Within r2SCAN+rVV10, the reaction Si-N + NH3 → Si-NH2 + H-N of one molecule with one Si-N bond in amorphous SiOCN network in which 11% of the atoms are hydrogen (simulation cell Si40O40N18C10H14) (at one 1.77 Å bond picked as typical, with the attacked Si bonded to 1 O, 2 N and 1 C, and the leaving N to 3 Si at angles of 107° and 122° to the bond, with the molecule beside it, before it reacts) (remark: the glass is a bond-switching model; other bonds change too) is found to have a q_Bader(attacked Si) of 3.03 e, a Bader effective charge of the departing N atom of -2.29 e, a Bader charge q of the N from the incoming molecule of -1.46 e and a q_Bader(transferred H) of 0.51 e.
the reaction C2* → 2 C* on Mo(321) was studied in harmonic transition-state theory on optB88-vdW//rev-vdW-DF2 (remark: the same calculation in rev-vdW-DF2 missed its lab check on barriers), where its base-10 logarithm of the forward reaction rate constant in s⁻¹ at 200 °C equals -3.9, its base-10 logarithm of the forward reaction rate constant in s⁻¹ at 300 °C equals -0.9, its base-10 logarithm of the forward reaction rate constant in s⁻¹ at 400 °C equals 1.2 and its log10 k_b (s⁻¹ per site, unit coverages) at 300 °C equals 1.7.